Within LAK on r²SCAN geometries, an In atom (with a share of the trapped electrons; neighbours O at 2.13, 2.16, 2.26, 2.34 and 2.47 Å; nearest metal In at 2.96 Å; 3.86 Å from the defect) at an O vacancy holding one H (charge -1; as H on metal; the missing O was bonded to 3 In; nearest metals In at 1.9 Å, In at 2.0 Å, In at 2.2 Å, Zn at 3.0 Å and In at 3.1 Å) in am-InGaZnO4 (remark: such values missed their lab check, which had only other elements; a learned potential made the glass; it may ionize in a larger cell; metals trap two of the electrons, and in HSE06 such forms are almost never as stable as charge +1) is found to have a quadrupole coupling constant C_Q of ¹¹⁵In of -221 MHz and an electric field gradient asymmetry parameter of 0.74.